Calculated properties

At the transition-state theory on r2SCAN+rVV10 level, the reaction [C11H19O2]* + Mo(CO)6 → [C11H19O2]Mo(CO)5* + CO at a full inhibitor layer of 2,2,6,6-tetramethyl-3,5-heptanedione (enol) (bound by Hthd + OH* → C11H19O2* + H2O; 1.4 per nm²) on non-crystalline SiO2 with 4.1 surface OH groups per square nanometer (lateral cell area 1.45 nm², under 10 Pa of gas) (remark: not checked against measurements; an unconfirmed saddle; one patch of a glass that a learned potential made; the reference layer relaxed to a lower form; the slab has a lower form; with estimated vibrations) shows a log10 of the net turnover frequency in s⁻¹ at 150 °C, neglecting competing reactions of -19.0, a log10 of the net turnover frequency in s⁻¹ at 250 °C, neglecting competing reactions of -15.5 and a log10 of the net turnover frequency in s⁻¹ at 350 °C, neglecting competing reactions of -13.0.